Simulation summary

Ga₂RuSc (space group Fm3̄m, no. 225) by r2SCAN -> nearest neighbours (Ru–Ga) 2.71 Å, nearest neighbours (Sc–Ga) 2.71 Å
Cm5O4(SeO3)2Cl3 (space group C2/m) by r2SCAN -> nearest neighbours (Se–O) 1.67 Å, nearest neighbours (Cm–O) 2.28 Å, nearest neighbours (Cm–Cl) 2.90 Å
U₄YbN₅ (space group R3̄m, no. 166) by r2SCAN -> nearest neighbours (U–N) 2.42 Å, nearest neighbours (Yb–N) 2.45 Å
GaIn₂TlSe₄ (space group I222, no. 23) by r2SCAN+rVV10 -> nearest neighbours (Ga–Se) 2.44 Å, nearest neighbours (In–Se) 2.61 Å, nearest neighbours (Tl–In) 3.31 Å
YNiZn (space group Pnma) by r2SCAN -> nearest neighbours (Ni–Zn) 2.54 Å, nearest neighbours (Y–Ni) 2.83 Å
InAg₂Sc₈ (space group C2/m, no. 12) by r2SCAN -> nearest neighbours (Sc–Ag) 2.74 Å, nearest neighbours (Sc–In) 3.03 Å
CuAs2Se (space group P3m1) by r2SCAN+rVV10 -> nearest neighbours (Cu–Se) 2.32 Å, nearest neighbours (Cu–As) 2.37 Å, nearest neighbours (As–As) 2.52 Å
YBiP₂O₈ (space group I4̄m2, no. 119) by r2SCAN -> nearest neighbours (P–O) 1.54 Å, nearest neighbours (Y–O) 2.35 Å, nearest neighbours (Bi–O) 2.38 Å
Zn₂Zr₃ (space group P4/mmm, no. 123) by r2SCAN -> nearest neighbours (Zr–Zn) 2.88 Å, nearest neighbours (Zr–Zr) 3.17 Å
Ru₂Y₅ (space group C2/c, no. 15) by r2SCAN -> nearest neighbours (Y–Ru) 2.72 Å
AuCu3-type Pd₃Yb by r2SCAN -> nearest neighbours (Yb–Pd) 2.88 Å
SrSb₅ (space group C2/m, no. 12) by r2SCAN+rVV10 -> nearest neighbours (Sb–Sb) 2.86 Å, nearest neighbours (Sr–Sb) 3.30 Å
AuPt₃La₂Sb₄ (space group P4̄m2, no. 115) by r2SCAN -> nearest neighbours (Pt–Sb) 2.60 Å, nearest neighbours (Au–Sb) 2.74 Å, nearest neighbours (La–Pt) 3.44 Å
K₂SeCl₂F₄ (space group I4/mmm, no. 139) by r2SCAN -> nearest neighbours (Se–F) 1.93 Å, nearest neighbours (Se–Cl) 2.43 Å, nearest neighbours (K–F) 3.15 Å
CdCoGd₄ (space group F4̄3m, no. 216) by r2SCAN -> nearest neighbours (Gd–Co) 2.77 Å, nearest neighbours (Cd–Cd) 3.05 Å, nearest neighbours (Gd–Cd) 3.29 Å
Nb3Rh (space group Pm-3n) by r2SCAN -> nearest neighbours (Nb–Nb) 2.57 Å, nearest neighbours (Nb–Rh) 2.88 Å